Calculated properties

Q: What does HSE06-D3(BJ)//r²SCAN+rVV10 give for the reaction SnH4(g) → SnH3* + H* (dissociative adsorption) at neighbouring atoms of two dimers in one row (bare Ge and bare Ge) on clean Si(001)-2×1 (2.36 nm² cell) (remark: r2SCAN+rVV10 missed its lab check on barriers; a barrierless path may exist; a state with two lone dangling bonds may have a lower, spin-polarized form)?
A: The activation energy with respect to the adsorbed reactant is 0.42 eV.

Task: estimate the r²SCAN+rVV10 result for the reaction BH2* → BH* + H* (decomposition of an adsorbed fragment; the group's H moves to a surface Si atom that is bonded to its site) at the two atoms of one dimer (Si-BH2 and bare Si) on otherwise H-saturated 3C-SiC(001)-2×1 slab (1.52 nm² surface cell) (remark: this method missed its lab check on barriers; other bonds change too; the surface rearranged as it relaxed).
Answer: activation energy barrier (Ea) 0.94 eV and reverse barrier height Eb,rev 1.09 eV

Task: estimate the rev-vdW-DF2 on r²SCAN+rVV10 geometries result for the reaction Hf-O + H2S → Hf-SH + H-O of one molecule with one Hf-O bond in a-HfSiO4 (at the bond with the lowest TS energy found) (remark: barely checked against measurements; a learned potential made the glass; probably about 0.2 eV too low, to judge by coupled cluster on molecules; the search is unsure in glasses with a metal; the attacked bond doesn't fully break; a higher saddle may lie on the way).
Answer: activation energy relative to the molecule's lowest-energy state next to the bond 0.72 eV

Task: estimate the RPBE//r²SCAN+rVV10 result for the reaction O-H* + Pt(acac)2 → O-Pt(acac)* + Hacac (first ligand exchange) on (0001) surface of α-Al2O3, hydroxylated with 15.3 bridging OH per nm² (1.37 nm² supercell) (remark: r2SCAN+rVV10 missed its lab check on barriers).
Answer: ΔE‡ relative to the adsorbed reactants 1.81 eV, ΔETS (vs. separated reactants) 2.56 eV, reverse barrier, transition-state energy minus that of an intermediate 0.71 eV and overall barrier Eb (biggest climb from any state to a downstream state, up to and including desorption) 2.56 eV

Task: estimate the HSE06-D3(BJ)//r²SCAN+rVV10 result for the reaction O-H* + AlMe3 → O-AlMe2* + CH4 (first ligand exchange) on Ge(100)-(2×1) with one OH and one H per dimer, all OH on the same side of the dimer row (1.28 nm² surface cell) (remark: r2SCAN+rVV10 missed its lab check on barriers).
Answer: activation energy with respect to the adsorbed reactant 0.83 eV, energy of the transition state above the separated reactants -0.67 eV and energy barrier of the reverse surface reaction, from adsorbed products 1.99 eV

Task: estimate the ωB97M-V//r²SCAN+rVV10 result for the ligand transfer F* + SOCl2 → Cl* + SOFCl, which hands Cl to a top Zn atom (originally bonded to 5 F) on ZnF2(110) (1.65 nm² cell) (remark: r2SCAN+rVV10 missed its lab check on barriers; a lower path may exist).
Answer: reaction barrier with respect to the adsorbed reactant 0.84 eV, ΔETS (relative to the separated reactants) -0.13 eV and transition-state energy relative to the adsorbed products 0.37 eV

Task: estimate the r²SCAN on r²SCAN+rVV10 geometries result for the reaction Si-Si + HCl → Si-Cl + H-Si of one molecule with one Si-Si bond in x = 1.75 composition of a-SiOₓ modeled by Si40O70 (at the bond with the lowest TS energy found) (remark: barely checked against measurements; the glass is a bond-switching model; probably about 0.2 eV too low, to judge by coupled cluster on molecules).
Answer: activation energy relative to the molecule's lowest-energy state next to the bond 1.42 eV

Task: estimate the HSE06-D3(BJ)//r²SCAN+rVV10 result for the etch step *Al + *NH2 + HBr(g) → *Al-Br + NH3(g) (HBr turning NH2 into NH3; once the site has reacted with 1 HBr) on AlN(10-10) with all outermost Al and N atoms singly capped by F and H respectively (0.93 nm² surface cell) (remark: not checked against measurements; a higher saddle may lie on the way; a lower path may exist; includes the relief of any strain from the step before; the reference surface relaxed to a lower form; the saddle covers only a later part of the step).
Answer: reaction barrier measured from the adsorbed initial state 3.01 eV and ΔETS vs. isolated reactants 2.56 eV